Simulation summary

Compound  Space group  System  Method  Remark  Result  experimental value
ZnTiLa₂As₂O₂  P4̄m2  [100] axis strained by +1.5%, remaining dimensions unchanged  HSE06  -  density of states within about 0.2 eV of the Fermi level 0.354 states/eV per atom; energy relative to the unstrained cell 2.059 meV/atom; uniaxial stress, positive in tension 2.318 GPa  -
TaSi₃C₄  Amm2  -  r2SCAN  -  density of states within about 0.2 eV of the Fermi level 0.235 states/eV per atom  -
Ta2TiSiC4  P3m1  -  OFR2  -  density of states within about 0.2 eV of the Fermi level 0.477 states/eV per atom  -
Bi₂MnO₆  P3̄1m  with the lattice vectors of MgBi₂O₆  r2SCAN+rVV10  -  density of states within about 0.2 eV of the Fermi level 0.335 states/eV per atom; spin polarisation near the Fermi level -5.04 %; largest spin moment on one atom 2.985 μB  -
Hg₃Ca₃As₂Sb  P6̄2m  -  HSE06  doubtful  density of states within about 0.2 eV of the Fermi level 0.233 states/eV per atom  -
Ti₅Si  R32  at p = 5 GPa  MVS  -  density of states within about 0.2 eV of the Fermi level 0.670 states/eV per atom  -
LaCa₃Se₄  Cmmm  -  r2SCAN-L  -  density of states within about 0.2 eV of the Fermi level 0.298 states/eV per atom  -
Ba2IrAu  R3m  -  PBEsol  doubtful: the average over energy may be far from the value at the Fermi level itself, and can even change the other way  density of states within about 0.2 eV of the Fermi level 0.667 states/eV per atom  -
VMo₃WC₅  Amm2  -  r2SCAN  -  density of states within about 0.2 eV of the Fermi level 0.377 states/eV per atom  -
Ga₄La₅  C2/m  with the lattice vectors of La₅Si₄  PBEsol  -  density of states within about 0.2 eV of the Fermi level 0.911 states/eV per atom  -
TiMoAs2  Pmc21  -1% uniaxial strain along [001]  r2SCAN  -  density of states within about 0.2 eV of the Fermi level 0.397 states/eV per atom; energy relative to the unstrained cell 1.002 meV/atom; uniaxial stress, positive in tension -1.772 GPa  -
ReVSe₂Te₂  P6̄m2  -  LDA  -  density of states within about 0.2 eV of the Fermi level 0.729 states/eV per atom; spin polarisation near the Fermi level -15.05 %; largest spin moment on one atom 0.647 μB  -
CuGaInO₄  R3m  -  r2SCAN+D3(BJ)  -  density of states within about 0.2 eV of the Fermi level 0.144 states/eV per atom; spin polarisation near the Fermi level -94.14 %; largest spin moment on one atom 0.694 μB  -
InMnRh₂  P4/mmm  -  r2SCAN+SOC  -  density of states within about 0.2 eV of the Fermi level 0.407 states/eV per atom; largest spin moment on one atom 3.980 μB; largest orbital moment on one atom, in size 0.013 μB  -
HfZr2CoNi2Al3  Amm2  -2% biaxial strain in the (001) plane  PBEsol  -  density of states within about 0.2 eV of the Fermi level 0.655 states/eV per atom; energy relative to the unstrained cell 8.604 meV/atom; mean in-plane stress, positive in tension -4.748 GPa  -
CuPt  P2₁3  -  HSE06  -  density of states within about 0.2 eV of the Fermi level 0.393 states/eV per atom  -
Lu₃O  P6₃/mcm  +1.6% (101̄0) biaxial strain, out-of-plane dimension fixed  PBEsol  -  density of states within about 0.2 eV of the Fermi level 0.930 states/eV per atom; energy relative to the unstrained cell 5.737 meV/atom; mean in-plane stress, positive in tension 2.717 GPa  -
corundum-type V₂O₃  R3̄c  at p = 3 GPa  PBEsol  -  density of states within about 0.2 eV of the Fermi level 0.309 states/eV per atom; spin polarisation near the Fermi level 18.65 %; largest spin moment on one atom 1.010 μB  V2O3 (R-3c) at ambient pressure: ordered moment 1.2 μB (for V)
PtCoLaSi₂  P4/nmm  with the lattice vectors of LaIrPtSi₂  r2SCAN  -  density of states within about 0.2 eV of the Fermi level 0.506 states/eV per atom; spin polarisation near the Fermi level 2.22 %; shear modulus (Hill average) 55.21 GPa; Young's modulus (Hill average) 142.1 GPa; elastic constant C11 206.4 GPa; elastic constant C12 55.73 GPa  -
InSc₂  I4/mmm  -  r2SCAN  -  density of states within about 0.2 eV of the Fermi level 1.124 states/eV per atom; mean Fermi velocity 2.353 10⁵ m/s  -
BaRuO3  P63mc  -  r2SCAN  -  density of states within about 0.2 eV of the Fermi level 0.685 states/eV per atom  -
NiCu4Al2  R-3m  +2.4% uniaxial strain along [11-20], other dimensions held  PBEsol  -  density of states within about 0.2 eV of the Fermi level 0.376 states/eV per atom; energy relative to the unstrained cell 4.283 meV/atom; uniaxial stress, positive in tension 4.700 GPa  -
Ru₂V₃  P4/mmm  -  r2SCAN  -  density of states within about 0.2 eV of the Fermi level 1.026 states/eV per atom  -
TlY₃  Pm3̄m  ε_biax = +0.75% in the (111) plane  HSE06  -  density of states within about 0.2 eV of the Fermi level 1.348 states/eV per atom; mean Fermi velocity 2.587 10⁵ m/s; energy relative to the unstrained cell 0.686 meV/atom; mean in-plane stress, positive in tension 0.643 GPa  -
LiPt₃Sr₂Sb₄  P4̄m2  -  HISS+SOC  -  density of states within about 0.2 eV of the Fermi level 0.310 states/eV per atom  -
CaBe2Ge2-type Ir₂YSi₂  -  -  revTPSS  -  density of states within about 0.2 eV of the Fermi level 0.502 states/eV per atom  -
TaCaBa₂O₆  C2/m  ε_biax = +1% in the (001) plane  MS1  -  density of states within about 0.2 eV of the Fermi level 0.929 states/eV per atom; energy relative to the unstrained cell 1.362 meV/atom; mean in-plane stress, positive in tension 1.608 GPa  -
In₂Ti₆O  P3̄m1  C2/m starting geometry  r2SCAN  -  density of states within about 0.2 eV of the Fermi level 0.918 states/eV per atom; energy relative to the P-3m1 structure 0.00 meV/atom  -
ZnPbTe₂  P4/mmm  -  SOGGA  -  density of states within about 0.2 eV of the Fermi level 0.295 states/eV per atom; mean Fermi velocity 6.276 10⁵ m/s; shear modulus (Hill average) 22.44 GPa; Young's modulus (Hill average) 58.75 GPa; elastic constant C11 77.08 GPa; elastic constant C12 48.83 GPa  -
TaCo3  P63/mmc  -  LDA  -  density of states within about 0.2 eV of the Fermi level 0.933 states/eV per atom  -
Pd5In  C2/m  on the lattice of Pd5Ag  PBEsol  -  density of states within about 0.2 eV of the Fermi level 0.854 states/eV per atom  -
Co₄Ag  I4/m  -  r2SCAN  -  density of states within about 0.2 eV of the Fermi level 0.784 states/eV per atom; spin polarisation near the Fermi level -68.74 %; largest spin moment on one atom 1.888 μB  -